At the HSE06 level, Tl substituting for In in Mg6InSn (space group P4/mmm) (1 in 8) (remark: doubtful) shows a density of states within about 0.4 eV of the Fermi level of 0.387 states/eV per atom.
According to r²SCAN, Sc8CuC4 (space group P-1) has a density of states within about 0.4 eV of the Fermi level of 0.718 states/eV per atom.